Compound, Symmetry, Case, Functional, Heat of solution of Rh on Ga's site [eV], Heat of solution of Rh on Ga's site at saturation [eV], Change of volume by one atom of Rh on Ga's site [Å³]
Ti4GaN2, Cmcm, dilute Rh solute, r²SCAN, -0.69, 0.54, -0.1